Relaxed structures from a DFT study of Si3H8 adsorbed on Si-terminated MnP-type RhSi(011) (axes b < a < c) precovered with 7.6 Cl per nm²

They can include metastable forms and reference structures, such as a clean host or a free molecule. Learned potentials proposed many of the starting structures, and made any amorphous part.

A slab (Cl12H8Rh48Si51), relaxed in rev-vdW-DF2 with the first 48 atoms held:
119
Lattice="13.2151 0 0 -5.5688 11.9845 0 0 0 27.5" pbc="T T F"
Si 12.645 1.027 6
Si 5.431 1.414 6
Si 7.949 4.023 6
Si 0.735 4.41 6
Si 3.253 7.019 6
Si 9.255 7.406 6
Si -1.443 10.016 6
Si 4.559 10.403 6
Rh 10.353 0.718 6.726
Rh 1.421 2.201 6.726
Rh 5.657 3.714 6.726
Rh 9.94 5.197 6.726
Rh 0.961 6.71 6.726
Rh 5.244 8.194 6.726
Rh -3.735 9.707 6.726
Rh 0.548 11.19 6.726
Rh 3.475 0.243 6.992
Rh 7.711 1.756 6.992
Rh -1.221 3.239 6.992
Rh 3.015 4.752 6.992
Rh 7.298 6.235 6.992
Rh -1.681 7.748 6.992
Rh 2.602 9.231 6.992
Rh 6.838 10.744 6.992
Si 3.701 2.543 7.718
Si 9.702 2.93 7.718
Si -0.995 5.539 7.718
Si 5.006 5.926 7.718
Si 7.524 8.535 7.718
Si 0.31 8.922 7.718
Si 2.828 11.531 7.718
Si -4.386 11.918 7.718
Si 0.161 2.173 8.795
Si 6.162 2.559 8.795
Si 8.68 5.169 8.795
Si 1.466 5.556 8.795
Si 3.984 8.165 8.795
Si -3.23 8.552 8.795
Si -0.712 11.161 8.795
Si 5.289 11.548 8.795
Rh 6.848 0.35 9.521
Rh 11.084 1.863 9.521
Rh 2.152 3.346 9.521
Rh 6.388 4.859 9.521
Rh -2.544 6.343 9.521
Rh 1.692 7.856 9.521
Rh 5.975 9.339 9.521
Rh -3.004 10.852 9.521
Rh 4.237 1.399 9.706
Rh 8.439 2.934 9.706
Rh 8.06 7.391 9.707
Rh -0.952 8.926 9.706
Rh -0.459 4.401 9.8
Rh 3.748 5.933 9.802
Rh 3.365 10.393 9.802
Rh 7.571 11.924 9.802
Si 9.116 0.729 10.478
Si 1.951 1.083 10.478
Si 4.414 3.713 10.512
Si 10.463 4.07 10.51
Si -0.275 6.72 10.478
Si 5.775 7.076 10.479
Si 8.236 9.706 10.51
Si 1.072 10.062 10.512
Si 11.653 0.83 11.62
Si 0.975 3.428 11.619
Si 2.262 6.823 11.62
Si 4.799 9.42 11.62
Si 5.653 0.434 11.692
Si 6.967 3.811 11.693
Si 9.475 6.426 11.69
Si -2.423 9.803 11.688
Rh 3.322 0.169 12.158
Rh 7.709 1.585 12.161
Rh 7.144 6.16 12.161
Rh -1.683 7.577 12.158
Rh -1.338 3.121 12.346
Rh 5.006 2.626 12.439
Rh 9.228 4.147 12.438
Rh 2.957 4.596 12.351
Rh 8.829 8.617 12.435
Rh 2.485 9.113 12.352
Rh -0.164 10.14 12.439
Rh 6.782 10.588 12.354
Rh 0.721 1.171 12.519
Rh 0.323 5.641 12.519
Rh 4.543 7.165 12.519
Rh 4.146 11.632 12.517
Si 9.789 1.98 13.322
Si 2.803 2.222 13.32
Si 5.271 4.947 13.286
Si -1.996 5.369 13.281
Si 0.396 7.972 13.323
Si 6.628 8.213 13.323
Si -4.116 10.937 13.278
Si 1.828 11.36 13.286
Cl -0.472 2.148 14.421
Cl 1.703 4.968 14.428
Cl 3.354 8.133 14.428
Cl 5.522 10.964 14.427
Cl 5.599 4.714 15.314
Cl -2.358 5.581 15.305
Cl -3.739 10.668 15.295
Cl 1.478 11.564 15.314
Cl 3.035 2.087 15.371
Cl 9.584 2.14 15.375
Cl 0.179 8.133 15.373
Cl 6.869 8.094 15.374
H 12.588 0.283 16.729
H 0.73 3.667 17.162
H -1.631 3.696 17.734
H 2.859 0.513 18.073
Si -0.324 0.796 18.102
Si -0.297 3.143 18.113
H -3.801 10.427 18.701
Si -3.845 11.914 18.849
H 11.804 0.321 19.016
H 0.043 3.623 19.488
H 1.916 0.271 20.29

A slab (Cl12H8Rh48Si51), relaxed in rev-vdW-DF2 with the first 48 atoms held:
119
Lattice="13.2151 0 0 -5.5688 11.9845 0 0 0 27.5" pbc="T T F"
Si 12.645 1.027 6
Si 5.431 1.414 6
Si 7.949 4.023 6
Si 0.735 4.41 6
Si 3.253 7.019 6
Si 9.255 7.406 6
Si -1.443 10.016 6
Si 4.559 10.403 6
Rh 10.353 0.718 6.726
Rh 1.421 2.201 6.726
Rh 5.657 3.714 6.726
Rh 9.94 5.197 6.726
Rh 0.961 6.71 6.726
Rh 5.244 8.194 6.726
Rh -3.735 9.707 6.726
Rh 0.548 11.19 6.726
Rh 3.475 0.243 6.992
Rh 7.711 1.756 6.992
Rh -1.221 3.239 6.992
Rh 3.015 4.752 6.992
Rh 7.298 6.235 6.992
Rh -1.681 7.748 6.992
Rh 2.602 9.231 6.992
Rh 6.838 10.744 6.992
Si 3.701 2.543 7.718
Si 9.702 2.93 7.718
Si -0.995 5.539 7.718
Si 5.006 5.926 7.718
Si 7.524 8.535 7.718
Si 0.31 8.922 7.718
Si 2.828 11.531 7.718
Si -4.386 11.918 7.718
Si 0.161 2.173 8.795
Si 6.162 2.559 8.795
Si 8.68 5.169 8.795
Si 1.466 5.556 8.795
Si 3.984 8.165 8.795
Si -3.23 8.552 8.795
Si -0.712 11.161 8.795
Si 5.289 11.548 8.795
Rh 6.848 0.35 9.521
Rh 11.084 1.863 9.521
Rh 2.152 3.346 9.521
Rh 6.388 4.859 9.521
Rh -2.544 6.343 9.521
Rh 1.692 7.856 9.521
Rh 5.975 9.339 9.521
Rh -3.004 10.852 9.521
Rh 8.454 2.949 9.738
Rh 4.236 1.407 9.755
Rh -0.461 4.404 9.789
Rh 3.742 5.91 9.763
Rh 8.058 7.397 9.792
Rh -0.95 8.913 9.764
Rh 3.373 10.404 9.753
Rh 7.565 11.916 9.773
Si 9.104 0.725 10.479
Si 1.947 1.086 10.452
Si 4.42 3.7 10.538
Si 10.471 4.063 10.507
Si -0.272 6.728 10.502
Si 5.772 7.047 10.512
Si 8.234 9.714 10.511
Si 1.087 10.062 10.51
Si 11.618 0.778 11.591
Si 0.957 3.39 11.595
Si 6.935 3.758 11.628
Si 9.493 6.388 11.608
Si 2.29 6.862 11.649
Si -2.435 9.775 11.607
Si 5.679 0.426 11.664
Si 4.754 9.377 11.654
Rh 3.351 0.072 12.228
Rh 7.71 1.573 12.189
Rh -1.348 3.064 12.281
Rh 2.941 4.594 12.281
Rh 7.186 6.068 12.3
Rh -1.722 7.578 12.304
Rh 2.435 9.179 12.263
Rh 6.774 10.558 12.293
Rh 0.694 1.127 12.438
Rh 0.316 5.579 12.445
Rh 9.231 4.131 12.488
Rh 4.555 7.134 12.467
Rh 8.838 8.578 12.472
Rh -0.197 10.146 12.46
Rh 4.134 11.595 12.492
Rh 5 2.61 12.557
Si 9.793 1.941 13.33
Si 2.749 2.188 13.317
Si 5.147 4.929 13.305
Si -1.898 5.228 13.322
Si 0.544 7.968 13.261
Si 6.584 8.226 13.326
Si -4.188 10.947 13.299
Si 1.829 11.338 13.302
H -1.598 11.487 13.625
H 5.347 2.094 14.34
Cl -0.484 2.083 14.353
Cl 1.702 5.001 14.359
Cl 8.048 5.115 14.393
Cl -2.939 8.007 14.39
Cl 5.507 10.932 14.386
Cl 0.653 7.981 15.34
Cl 9.746 1.902 15.409
Cl 2.627 2.124 15.384
Cl -1.837 5.147 15.387
Cl 4.937 5.088 15.37
Cl 6.59 8.137 15.396
Cl -4.154 10.918 15.365
Si 1.135 11.579 15.556
Si 6.097 1.847 15.691
H 7.202 2.828 15.732
H -0.16 10.832 15.682
H 3.474 9.611 16.404
H 5.099 2.114 16.763
Si 2.692 10.683 17.085
H 3.61 11.742 17.592
H 1.919 10.098 18.221

A slab (Cl12H8Rh48Si51), relaxed in rev-vdW-DF2 with the first 48 atoms held:
119
Lattice="13.2151 0 0 -5.5688 11.9845 0 0 0 27.5" pbc="T T F"
Si 12.645 1.027 6
Si 5.431 1.414 6
Si 7.949 4.023 6
Si 0.735 4.41 6
Si 3.253 7.019 6
Si 9.255 7.406 6
Si -1.443 10.016 6
Si 4.559 10.403 6
Rh 10.353 0.718 6.726
Rh 1.421 2.201 6.726
Rh 5.657 3.714 6.726
Rh 9.94 5.197 6.726
Rh 0.961 6.71 6.726
Rh 5.244 8.194 6.726
Rh -3.735 9.707 6.726
Rh 0.548 11.19 6.726
Rh 3.475 0.243 6.992
Rh 7.711 1.756 6.992
Rh -1.221 3.239 6.992
Rh 3.015 4.752 6.992
Rh 7.298 6.235 6.992
Rh -1.681 7.748 6.992
Rh 2.602 9.231 6.992
Rh 6.838 10.744 6.992
Si 3.701 2.543 7.718
Si 9.702 2.93 7.718
Si -0.995 5.539 7.718
Si 5.006 5.926 7.718
Si 7.524 8.535 7.718
Si 0.31 8.922 7.718
Si 2.828 11.531 7.718
Si -4.386 11.918 7.718
Si 0.161 2.173 8.795
Si 6.162 2.559 8.795
Si 8.68 5.169 8.795
Si 1.466 5.556 8.795
Si 3.984 8.165 8.795
Si -3.23 8.552 8.795
Si -0.712 11.161 8.795
Si 5.289 11.548 8.795
Rh 6.848 0.35 9.521
Rh 11.084 1.863 9.521
Rh 2.152 3.346 9.521
Rh 6.388 4.859 9.521
Rh -2.544 6.343 9.521
Rh 1.692 7.856 9.521
Rh 5.975 9.339 9.521
Rh -3.004 10.852 9.521
Rh 4.237 1.399 9.706
Rh 8.439 2.934 9.706
Rh 8.06 7.391 9.706
Rh -0.953 8.926 9.707
Rh -0.459 4.401 9.802
Rh 3.748 5.932 9.802
Rh 3.364 10.393 9.801
Rh 7.571 11.926 9.8
Si 9.115 0.729 10.477
Si 1.953 1.084 10.476
Si 4.414 3.713 10.512
Si 10.463 4.069 10.512
Si -0.277 6.721 10.479
Si 5.775 7.075 10.478
Si 8.238 9.705 10.508
Si 1.07 10.062 10.512
Si 11.651 0.831 11.618
Si 0.974 3.428 11.619
Si 2.261 6.82 11.619
Si 4.795 9.416 11.618
Si 5.652 0.434 11.694
Si 6.967 3.81 11.692
Si 9.476 6.425 11.692
Si -2.424 9.802 11.694
Rh 3.32 0.167 12.159
Rh 7.709 1.584 12.159
Rh 7.144 6.159 12.159
Rh -1.684 7.576 12.161
Rh 2.484 9.111 12.35
Rh 6.778 10.586 12.342
Rh 5.005 2.625 12.439
Rh -1.339 3.121 12.352
Rh 9.227 4.148 12.439
Rh 2.957 4.594 12.352
Rh 8.827 8.616 12.435
Rh -0.164 10.141 12.441
Rh 0.716 1.173 12.51
Rh 0.323 5.639 12.516
Rh 4.542 7.162 12.516
Rh 4.147 11.63 12.513
Si 9.789 1.979 13.32
Si 2.803 2.218 13.321
Si 5.271 4.946 13.285
Si -1.995 5.367 13.286
Si 0.398 7.971 13.32
Si 6.627 8.211 13.321
Si -4.13 10.941 13.269
Si 1.833 11.358 13.283
Cl -0.465 2.141 14.426
Cl 1.703 4.971 14.427
Cl 3.358 8.136 14.426
Cl 5.531 10.964 14.421
Cl 5.601 4.713 15.313
Cl -2.342 5.574 15.314
Cl -3.854 10.722 15.304
Cl 1.505 11.556 15.314
Cl 3.039 2.089 15.372
Cl 9.578 2.143 15.37
Cl 0.19 8.128 15.371
Cl 6.868 8.086 15.37
H -1.062 10.916 16.824
H -3.515 8.298 17.373
H 1.206 0.138 18.095
H -1.378 7.446 18.142
Si -1.524 10.65 18.221
Si -2.424 8.487 18.376
H 3.008 1.665 18.648
Si 2.475 0.286 18.87
H -0.333 10.748 19.124
H -2.997 8.283 19.741
H 2.164 0.123 20.322

A slab (Cl12H8Rh48Si51), relaxed in rev-vdW-DF2 with the first 48 atoms held:
119
Lattice="13.2151 0 0 -5.5688 11.9845 0 0 0 27.5" pbc="T T F"
Si 12.645 1.027 6
Si 5.431 1.414 6
Si 7.949 4.023 6
Si 0.735 4.41 6
Si 3.253 7.019 6
Si 9.255 7.406 6
Si -1.443 10.016 6
Si 4.559 10.403 6
Rh 10.353 0.718 6.726
Rh 1.421 2.201 6.726
Rh 5.657 3.714 6.726
Rh 9.94 5.197 6.726
Rh 0.961 6.71 6.726
Rh 5.244 8.194 6.726
Rh -3.735 9.707 6.726
Rh 0.548 11.19 6.726
Rh 3.475 0.243 6.992
Rh 7.711 1.756 6.992
Rh -1.221 3.239 6.992
Rh 3.015 4.752 6.992
Rh 7.298 6.235 6.992
Rh -1.681 7.748 6.992
Rh 2.602 9.231 6.992
Rh 6.838 10.744 6.992
Si 3.701 2.543 7.718
Si 9.702 2.93 7.718
Si -0.995 5.539 7.718
Si 5.006 5.926 7.718
Si 7.524 8.535 7.718
Si 0.31 8.922 7.718
Si 2.828 11.531 7.718
Si -4.386 11.918 7.718
Si 0.161 2.173 8.795
Si 6.162 2.559 8.795
Si 8.68 5.169 8.795
Si 1.466 5.556 8.795
Si 3.984 8.165 8.795
Si -3.23 8.552 8.795
Si -0.712 11.161 8.795
Si 5.289 11.548 8.795
Rh 6.848 0.35 9.521
Rh 11.084 1.863 9.521
Rh 2.152 3.346 9.521
Rh 6.388 4.859 9.521
Rh -2.544 6.343 9.521
Rh 1.692 7.856 9.521
Rh 5.975 9.339 9.521
Rh -3.004 10.852 9.521
Rh 4.237 1.399 9.705
Rh 8.439 2.933 9.706
Rh 8.06 7.391 9.707
Rh -0.953 8.926 9.707
Rh -0.459 4.401 9.8
Rh 3.748 5.933 9.8
Rh 3.364 10.393 9.801
Rh 7.571 11.924 9.801
Si 9.114 0.729 10.478
Si 1.953 1.083 10.475
Si 4.415 3.713 10.51
Si 10.461 4.071 10.511
Si -0.278 6.722 10.476
Si 5.777 7.075 10.477
Si 8.238 9.704 10.512
Si 1.07 10.062 10.512
Si 11.65 0.825 11.617
Si 0.973 3.424 11.616
Si 2.261 6.823 11.617
Si 4.795 9.418 11.618
Si 5.651 0.432 11.692
Si 6.967 3.81 11.695
Si 9.475 6.426 11.698
Si -2.425 9.801 11.695
Rh 3.319 0.166 12.158
Rh 7.707 1.583 12.16
Rh 7.143 6.158 12.162
Rh -1.684 7.574 12.161
Rh -1.34 3.116 12.341
Rh 2.956 4.593 12.342
Rh 6.778 10.585 12.347
Rh 5.005 2.624 12.437
Rh 9.228 4.147 12.441
Rh 8.829 8.619 12.442
Rh 2.483 9.112 12.351
Rh -0.165 10.139 12.439
Rh 0.716 1.171 12.508
Rh 0.326 5.637 12.507
Rh 4.541 7.164 12.513
Rh 4.144 11.63 12.516
Si 9.787 1.978 13.321
Si 2.802 2.219 13.318
Si 5.262 4.948 13.281
Si -1.985 5.358 13.278
Si 0.396 7.97 13.321
Si 6.626 8.211 13.322
Si -4.127 10.944 13.281
Si 1.827 11.359 13.285
Cl -0.468 2.143 14.419
Cl 1.705 4.972 14.419
Cl 3.358 8.134 14.426
Cl 5.527 10.961 14.425
Cl 5.537 4.729 15.316
Cl -2.26 5.51 15.319
Cl -3.829 10.754 15.316
Cl 1.475 11.562 15.313
Cl 3.037 2.095 15.368
Cl 9.58 2.133 15.372
Cl 0.19 8.125 15.372
Cl 6.865 8.084 15.374
H 8.239 4.918 16.669
H -2.917 8.204 16.671
Si 8.281 4.903 18.16
Si -2.883 8.169 18.161
H 7.193 7.863 18.544
H 9.487 4.131 18.589
H -1.665 7.414 18.587
H 7.059 4.204 18.664
H -2.782 9.57 18.67
Si 8.408 7.099 18.971
H 8.435 7.082 20.467
